Formula & Symmetry & Case & Method & Remark & Heat of formation [eV atom⁻¹] \\
\hline
BaZnPbGa2 & Imm2 & - & PBEsol+D3(BJ) & - & -0.4 \\
Ge$_2$Sb$_2$Se$_5$ & P$\bar{3}$m1 & P$\bar{3}$m1 ordered phase, 43% dissimilar pairs & r2SCAN+rVV10 & - & -0.2 \\
Hg$_4$Zn$_3$Te$_7$ & R3m & R3m ordered phase, 29% dissimilar pairs & r²SCAN & - & -0.3 \\
Ba$_2$SnTiO$_6$ & P4/mmm & relaxed from a Pmm2 structure & LDA & - & -3.1 \\
ordered Si$_{0.125}$Ge$_{0.875}$ & P$\bar{4}$m2 & - & HSE06 & doubtful: it includes the strain energy of another functional's geometry & 0.0 \\
CVMo & P3m1 & - & PET-OMat-S (machine-learned potential) & - & -0.3 \\
Ag$_8$In$_3$ & C2/m & - & PBEsol & - & -0.1 \\
Ti$_3$VC$_2$P$_2$ & P$\bar{6}$m2 & P$\bar{6}$m2 ordered phase, 20% dissimilar pairs & HSE06 & doubtful: it includes the strain energy of another functional's geometry & -1.1 \\
Zn2AuEuGe & I4mm & - & PBEsol & - & -0.5 \\
KBiRu$_2$O$_6$ & P4/mmm & - & AM05 & doubtful: it includes the strain energy of another functional's geometry & -1.1 \\
Ba$_2$P$_2$O$_5$ & P4/mmm & - & r²SCAN & - & -1.9 \\
TaWV$_2$C$_4$ & C2/m & - & PET-OMat-S (machine-learned potential) & - & -0.3 \\
Ge$_7$C & P$\bar{4}$3m & - & SCAN & doubtful: it includes the strain energy of another functional's geometry & 0.3 \\
Pd$_5$Ni$_2$Si$_2$Ge$_2$ & P3m1 & - & revTPSS & doubtful: it includes the strain energy of another functional's geometry & -0.4 \\
Rb$_2$Sn$_2$PBi & P3m1 & - & HSE06 & - & -0.3 \\
Fe$_2$CoPd & P$\bar{6}$m2 & - & LDA & doubtful: it includes the strain energy of another functional's geometry & 0.1 \\
SrZnSSe & R3m & - & MACE-MPA-0 (machine-learned potential) & - & -1.2 \\
ordered ScAs$_{0.5}$Sb$_{0.5}$ & Fd$\bar{3}$m & - & HSE06 & doubtful: it includes the strain energy of another functional's geometry & -1.4 \\
Hf$_4$O & Pm$\bar{3}$m & - & MACE-MPA-0 (machine-learned potential) & - & -1.1 \\
Sr$_2$CdH$_6$ & P$\bar{3}$m1 & - & RPA@r2SCAN & doubtful: it includes the strain energy of another functional's geometry & -0.3 \\
Au$_3$CuS$_2$ & I4$_1$/amd & - & PBEsol & - & 0.0 \\
HfSnPt$_2$Se$_8$ & P2/m & - & r2SCAN+rVV10 & - & -0.7 \\
K$_2$Au & P6/mmm & - & HSE06 & - & 0.0 \\
MnAgTl$_2$Te$_4$ & I$\bar{4}$2m & - & GAM & - & -0.1 \\
NbRh$_2$Co & Ama2 & - & PET-OMat-S (machine-learned potential) & - & -0.4 \\
Y$_2$LuScS$_6$ & C2/m & - & SevenNet-0 (machine-learned potential) & - & -2.0 \\
Sr2LuO3F & P4/nmm & - & HSE06 & - & -3.3 \\
Hf7Mo & I4/mmm & - & OFR2 & doubtful: it includes the strain energy of another functional's geometry & 0.1 \\
Mg$_4$Pd$_3$Zn & R$\bar{3}$m & - & optB88-vdW & - & -0.6 \\
NbSn$_2$ & Fddd & - & PBEsol & - & -0.2 \\
Si$_4$CSn$_3$ & R3m & - & PBEsol & - & 0.6 \\
HgMg$_2$S$_2$Te & P3m1 & - & WC & doubtful: it includes the strain energy of another functional's geometry & -0.9 \\